Simulation summary

Q: What does DFT-PBEsol give for Al₆N₂P₃As [P3m1, #156] (remark: without LO-TO splitting)?
A: The ω_max(Γ) is 712 cm⁻¹.

Q: What does SevenNet-l3i5 (machine-learned potential) give for Cd₂NiO₃ [P-3m1, #164] (remark: without LO-TO splitting)?
A: The ω_max(Γ) is 463 cm⁻¹.

Q: What does DFT-PBEsol give for Na₂CrO₄ (sodium chromate(VI)) [R-3, #148] (+0.5% (0001) biaxial strain) (remark: without LO-TO splitting)?
A: The ω_max(Γ) is 956 cm⁻¹.

Q: What does PET-OMat-S (machine-learned potential) give for Ba₂Os₃O₈ [C2/m, #12] (remark: without LO-TO splitting)?
A: The ω_max(Γ) is 600 cm⁻¹.